With LAK on r2SCAN geometries, we obtain for an In atom (bonded to 5 O; 3.98 Å from the defect) at an O vacancy holding one H (charge +1; as H on metal; the missing O was bonded to 3 In; nearest metals In at 1.9 Å, In at 2.0 Å, In at 2.1 Å, In at 3.6 Å and In at 3.7 Å) in amorphous In-Zn oxide (In:Zn = 5:1) (remark: such values missed their lab check, which had only other elements; a learned potential made the glass) a quadrupole coupling C_Q of ¹¹⁵In of 260 MHz. Calculations on an In atom (bonded to 6 O; 2.69 Å from the defect) at interstitial H (charge -1; as H on metal; nearest metals Ga at 1.6 Å, In at 2.0 Å, Ga at 2.7 Å, In at 2.7 Å and Ga at 3.3 Å) in amorphous In-Ga oxide (In:Ga = 1:1) with DFT-r2SCAN (remark: such values missed their lab check, which had only other elements; a learned potential made the glass; usually not the lowest form at this charge) yield a quadrupole coupling C_Q of ¹¹⁵In of 186 MHz and a field-gradient asymmetry η of 0.86. Calculations on an In atom (bonded to 6 O at 2.11 to 2.25 Å) (the lower in coupling of 2 such) in amorphous indium gallium zinc oxide with an atomic ratio of In:Ga:Zn = 10:1:1 (defect-free, quenched sample 5) with r2SCAN with semicore states (remark: such values missed their lab check, which had only other elements; a learned potential made the glass) yield a quadrupole coupling C_Q of ¹¹⁵In of 131 MHz. Calculations on an In atom (bonded to 5 O; to 6 O without the defect; 2.20 Å from the defect) at an O vacancy holding one H (charge -1; as H on metal; the missing O was bonded to 2 In, 1 Ga and 1 Zn; nearest metals In at 1.8 Å, In at 2.2 Å, Ga at 2.4 Å, Zn at 2.8 Å and Zn at 3.4 Å) in amorphous indium gallium zinc oxide with an atomic ratio of In:Ga:Zn = 2:1:3 with LAK on r2SCAN geometries (remark: such values missed their lab check, which had only other elements; a learned potential made the glass; it may ionize in a larger cell; metals trap two of the electrons, and in HSE06 such forms are almost never as stable as charge +1; includes a lasting rearrangement of the glass) yield a quadrupole coupling C_Q of ¹¹⁵In of 229 MHz. Calculations on an In atom (bonded to 5 O; to 6 O without the defect; 2.30 Å from the defect) at an O vacancy (charge 0; the missing O was bonded to 3 In; nearest metals In at 1.7 Å, In at 2.0 Å, In at 2.3 Å, Ga at 3.0 Å and Ga at 3.5 Å) in amorphous In-Ga-Zn oxide (In:Ga:Zn = 3:2:1) with DFT-r2SCAN (remark: such values missed their lab check, which had only other elements; a learned potential made the glass) yield a quadrupole coupling C_Q of ¹¹⁵In of 224 MHz and a field-gradient asymmetry η of 0.54. Calculations on an In atom (bonded to 5 O; 3.89 Å from the defect) at an O vacancy with one H 2.5 Å away (charge -1; as H on metal; the missing O was bonded to 3 In and 1 Zn; the metals nearest to the vacant site are In at 1.6 Å, In at 1.8 Å, Zn at 2.7 Å, In at 2.7 Å and In at 3.3 Å) in amorphous indium gallium zinc oxide with an atomic ratio of In:Ga:Zn = 5:1:3 with HSE06 on r2SCAN geometries (remark: such values missed their lab check, which had only other elements; a learned potential made the glass; metals trap two of the electrons, and in HSE06 such forms are almost never as stable as charge +1) yield a quadrupole coupling C_Q of ¹¹⁵In of -138 MHz. With LAK on r2SCAN geometries, we obtain for an In atom (with a share of the trapped electrons; neighbours O at 2.14, 2.18, 2.26 and 2.41 Å; nearest metal In at 2.93 Å; 2.09 Å from the defect) at an O vacancy (charge 0; the missing O was bonded to 2 In and 1 Zn; nearest metals In at 2.0 Å, In at 2.1 Å, Zn at 2.6 Å, Zn at 2.8 Å and Zn at 3.4 Å) in amorphous In-Zn-O with In:Zn = 1:3 (remark: such values missed their lab check, which had only other elements; a learned potential made the glass; it may ionize in a larger cell) a quadrupole coupling C_Q of ¹¹⁵In of 178 MHz and a field-gradient asymmetry η of 0.77. Calculations on an In atom (neighbours O at 2.05, 2.06, 2.19 and 2.45 Å; H at 1.83 Å; nearest metal In at 3.12 Å; 1.83 Å from the defect) at an O vacancy holding one H (charge +1; as H on metal; the missing O was bonded to 4 In; nearest metals In at 2.0 Å, In at 2.3 Å, In at 2.4 Å, In at 2.8 Å and In at 4.0 Å) in amorphous In2O3 with DFT-r2SCAN (remark: such values missed their lab check, which had only other elements; a learned potential made the glass) yield a quadrupole coupling C_Q of ¹¹⁵In of -280 MHz and a field-gradient asymmetry η of 0.43. Calculations on an In atom (bonded to 5 O; to 6 O without the defect; 2.54 Å from the defect) at an O vacancy holding one H (charge +1; as H on metal; the missing O was bonded to 4 In; nearest metals In at 2.1 Å, In at 2.1 Å, In at 2.4 Å, In at 2.5 Å and Ga at 3.4 Å) in amorphous In-Ga-O with In:Ga = 2:1 with DFT-r2SCAN (remark: such values missed their lab check, which had only other elements; a learned potential made the glass) yield a quadrupole coupling C_Q of ¹¹⁵In of 320 MHz and a field-gradient asymmetry η of 0.59. Calculations on an In atom (bonded to 6 O; 3.44 Å from the defect) at an O vacancy holding one H (charge -1; as H on metal; the missing O was bonded to 3 Ga; nearest metals Ga at 1.7 Å, Ga at 1.7 Å, Ga at 1.7 Å, Ga at 3.5 Å and Ga at 3.7 Å) in amorphous In-Ga-Zn oxide (In:Ga:Zn = 1:4:1) with HSE06 on r2SCAN geometries (remark: such values missed their lab check, which had only other elements; a learned potential made the glass; metals trap two of the electrons, and in HSE06 such forms are almost never as stable as charge +1) yield a quadrupole coupling C_Q of ¹¹⁵In of 209 MHz. With DFT-r2SCAN, we obtain for an In atom (bonded to 6 O; 2.65 Å from the defect) at interstitial H (charge +1; as a hydroxyl; nearest metals Zn at 2.5 Å, In at 2.6 Å, In at 2.6 Å, In at 2.7 Å and In at 3.1 Å) in amorphous In-Zn oxide (In:Zn = 1:1) (remark: such values missed their lab check, which had only other elements; a learned potential made the glass; includes a lasting rearrangement of the glass) a quadrupole coupling C_Q of ¹¹⁵In of -161 MHz and a field-gradient asymmetry η of 0.43. With LAK on r2SCAN geometries, we obtain for an In atom (bonded to 6 O at 2.10 to 2.47 Å) in amorphous In-Ga oxide (In:Ga = 1:2) (defect-free, quenched sample 5) (remark: such values missed their lab check, which had only other elements; a learned potential made the glass) a quadrupole coupling C_Q of ¹¹⁵In of -226 MHz. Calculations on an In atom (bonded to 5 O at 2.09 to 2.27 Å) in amorphous In-Ga-Zn oxide (In:Ga:Zn = 5:1:6) (defect-free, quenched sample 7) with LAK on r2SCAN geometries (remark: such values missed their lab check, which had only other elements; a learned potential made the glass) yield a quadrupole coupling C_Q of ¹¹⁵In of -172 MHz. Calculations on an In atom (with a share of the trapped electrons; neighbours O at 2.16, 2.21 and 2.33 Å; H at 1.91 Å; nearest metal Ga at 2.55 Å; 1.74 Å from the defect) at an O vacancy holding one H (charge -1; as H on metal; the missing O was bonded to 2 In, 1 Ga and 1 Zn; nearest metals In at 1.7 Å, Zn at 2.2 Å, Ga at 2.3 Å, In at 3.1 Å and Ga at 3.4 Å) in amorphous indium gallium zinc oxide with an atomic ratio of In:Ga:Zn = 2:3:1 with LAK on r2SCAN geometries (remark: such values missed their lab check, which had only other elements; a learned potential made the glass; it may ionize in a larger cell; metals trap two of the electrons, and in HSE06 such forms are almost never as stable as charge +1) yield a quadrupole coupling C_Q of ¹¹⁵In of 182 MHz and a field-gradient asymmetry η of 0.48. Calculations on an In atom (with a share of the trapped electrons; neighbours O at 2.16, 2.23, 2.25, 2.41 and 2.43 Å; nearest metal Zn at 2.91 Å; 1.75 Å from the defect) at an O vacancy holding one H (charge -1; as H on metal; the missing O was bonded to 3 In; nearest metals In at 1.7 Å, In at 1.7 Å, In at 2.2 Å, Zn at 3.1 Å and Zn at 3.3 Å) in underdense amorphous InGaZnO4 of density 4.75 g/cm³ with HSE06 on r2SCAN geometries (remark: such values missed their lab check, which had only other elements; a learned potential made the glass; it may ionize in a larger cell; metals trap two of the electrons, and in HSE06 such forms are almost never as stable as charge +1) yield a quadrupole coupling C_Q of ¹¹⁵In of 196 MHz and a field-gradient asymmetry η of 0.51. With LAK on r2SCAN geometries, we obtain for an In atom (bonded to 6 O at 2.07 to 2.44 Å) in amorphous In-Zn-O with In:Zn = 2:1 (defect-free, quenched sample 3) (remark: such values missed their lab check, which had only other elements; a learned potential made the glass) a quadrupole coupling C_Q of ¹¹⁵In of -176 MHz. With LAK on r2SCAN geometries, we obtain for an In atom (with a share of the trapped electrons; neighbours O at 2.08, 2.09, 2.15 and 2.22 Å; nearest metal In at 3.08 Å; 2.03 Å from the defect) at an O vacancy (charge 0; the missing O was bonded to 4 In; nearest metals In at 1.8 Å, In at 2.0 Å, In at 2.4 Å, In at 2.7 Å and In at 3.6 Å) in amorphous indium gallium zinc oxide with an atomic ratio of In:Ga:Zn = 4:1:1 (remark: such values missed their lab check, which had only other elements; a learned potential made the glass; it may ionize in a larger cell) a quadrupole coupling C_Q of ¹¹⁵In of 289 MHz and a field-gradient asymmetry η of 0.33. With HSE06 on r2SCAN geometries, we obtain for an In atom (bonded to 5 O and 1 H; to 6 O without the defect; 2.33 Å from the defect) at an O vacancy with one H 2.9 Å away (charge -1; as H on metal; the missing O was bonded to 1 In and 3 Zn; the metals nearest to the vacant site are Zn at 1.5 Å, Zn at 1.6 Å, Zn at 1.9 Å, In at 2.7 Å and In at 2.9 Å) in amorphous In-Zn oxide (In:Zn = 1:2) (remark: such values missed their lab check, which had only other elements; a learned potential made the glass; metals trap two of the electrons, and in HSE06 such forms are almost never as stable as charge +1) a quadrupole coupling C_Q of ¹¹⁵In of 314 MHz. Calculations on an In atom (bonded to 5 O; to 4 O without the defect; 3.72 Å from the defect) at an O vacancy holding one H (charge -1; as H on metal; the missing O was bonded to 2 In and 2 Zn; nearest metals Zn at 1.8 Å, In at 2.3 Å, In at 2.4 Å, Zn at 2.7 Å and Zn at 3.6 Å) in amorphous In-Zn oxide (In:Zn = 1:5) with LAK on r2SCAN geometries (remark: such values missed their lab check, which had only other elements; a learned potential made the glass; it may ionize in a larger cell; metals trap two of the electrons, and in HSE06 such forms are almost never as stable as charge +1) yield a quadrupole coupling C_Q of ¹¹⁵In of -230 MHz. With LAK on r2SCAN geometries, we obtain for an In atom (bonded to 5 O; to 6 O without the defect; 3.45 Å from the defect) at interstitial H (charge -1; as a hydroxyl; nearest metals Zn at 2.5 Å, In at 2.8 Å, In at 3.0 Å, In at 3.1 Å and Zn at 3.2 Å) in amorphous In-Ga-Zn oxide (In:Ga:Zn = 2:1:2) (remark: such values missed their lab check, which had only other elements; a learned potential made the glass; metals trap two of the electrons, and in HSE06 such forms are almost never as stable as charge +1) a quadrupole coupling C_Q of ¹¹⁵In of 161 MHz. With HSE06 on r2SCAN geometries, we obtain for an In atom (with a share of the trapped electrons; neighbours O at 2.14, 2.18, 2.22 and 2.23 Å; nearest metal Ga at 2.60 Å; 2.26 Å from the defect) at an O vacancy holding one H (charge -1; as H on metal; the missing O was bonded to 3 In and 1 Zn; nearest metals In at 2.0 Å, Zn at 2.2 Å, In at 2.3 Å, In at 2.3 Å and Ga at 3.0 Å) in amorphous indium gallium zinc oxide with an atomic ratio of In:Ga:Zn = 3:1:1 (remark: such values missed their lab check, which had only other elements; a learned potential made the glass; it may ionize in a larger cell; metals trap two of the electrons, and in HSE06 such forms are almost never as stable as charge +1; includes a lasting rearrangement of the glass) a quadrupole coupling C_Q of ¹¹⁵In of -268 MHz and a field-gradient asymmetry η of 0.11. Calculations on an In atom (bonded to 5 O; 2.74 Å from the defect) at an O vacancy holding two H (charge 0; as two H on metals; the missing O was bonded to 3 In; nearest metals In at 1.9 Å, In at 2.1 Å, In at 2.3 Å, In at 3.1 Å and Ga at 3.4 Å) in amorphous indium gallium zinc oxide with an atomic ratio of In:Ga:Zn = 2:1:1 with LAK on r2SCAN geometries (remark: such values missed their lab check, which had only other elements; a learned potential made the glass) yield a quadrupole coupling C_Q of ¹¹⁵In of -224 MHz. Calculations on an In atom (bonded to 6 O; 3.49 Å from the defect) at an O vacancy (charge 0; the missing O was bonded to 2 In and 1 Ga; nearest metals In at 1.9 Å, In at 2.1 Å, Ga at 2.1 Å, In at 3.4 Å and In at 3.5 Å) in amorphous In-Ga-O with In:Ga = 3:1 with LAK on r2SCAN geometries (remark: such values missed their lab check, which had only other elements; a learned potential made the glass; it may ionize in a larger cell; the sign means little, as η is near 1) yield a quadrupole coupling C_Q of ¹¹⁵In of 172 MHz.